First-principles data

r²SCAN+rVV10 predicts that orthorhombic TlAuSe [Cmme, No. 67] has a cell volume per atom of 27.7 A^3/atom.
r²SCAN+rVV10 predicts that rhombohedral AgBiCl6 [R-3, No. 148] has a cell volume per atom of 25.7 A^3/atom.
r²SCAN gives tetragonal GdPt2Ga2 [P4/nmm, No. 129] a cell volume per atom of 18.4 A^3/atom.
r²SCAN predicts that trigonal TlLu(SO4)2 [P-3m1, No. 164] has a cell volume per atom of 16.7 A^3/atom.
r²SCAN+rVV10 gives rhombohedral KAu3S2 [R-3m, No. 166] a cell volume per atom of 28.9 A^3/atom.
PBE gives BaLaTi2O6 [P4/mmm] a cell volume per atom of 12.7 A^3/atom.
r²SCAN+rVV10 gives tetragonal CsLiZnS2 [P4_222, No. 93] a cell volume per atom of 23.1 A^3/atom.
HSE06 gives Li2Ga2O(BO3)2 [C2/c] a cell volume per atom of 12.1 A^3/atom.